- Cu3NiPt2, (001)-cut slab, slab thickness of about 11 Å, indexed in the ordered cell, Cu atoms nearest the surface replaced with Ru: HSE06 hybrid DFT (remark: doubtful) work function φ 5.17 eV
- Ru3Cr (11-20) surface (P-6m2), film thickness 8.0 Å: OFR2 work function φ 4.35 eV
- Pd3Mo2, (001)-cut slab, approximately 10 Å thick, {100} in cubic notation: r2SCAN meta-GGA work function φ 4.19 eV
- Zn4Pt5Sc (101) surface (P4/mmm), film thickness 11.4 Å: r2SCAN+D3(BJ)+SOC work function φ 4.52 eV
- Pd2TiHf3 (110) surface (P4mm), film thickness 4.6 Å: HSE06 hybrid DFT work function φ 4.07 eV
- Al5NiPd4 (110) surface (P4/mmm), film thickness 6.3 Å: r2SCAN meta-GGA work function φ 4.79 eV
- TiScP (101) surface (P4/nmm), film thickness 13.1 Å: HSEsol work function φ 3.10 eV
- Co3Ru2, (100)-cut slab, approximately 11 Å thick, {211} in cubic notation, with silver replacing the outermost ruthenium: DFT (PBEsol) (remark: doubtful) work function φ 4.63 eV